First-principles data

- interstitial H defect in the near-interface region of an amorphous Al2O3/bixbyite In2O3(001) stack, 4.9 Å from interface 2 in a-Al2O3, bonded to 1 O for q = +1 and to 2 Al for q = -1: HISS (remark: one site in one model; a metastable level in HSE06; the same calculation in HSE06 missed its lab check) (0/-1) charge-transition level measured from the valence-band top of bixbyite In2O3 3.12 eV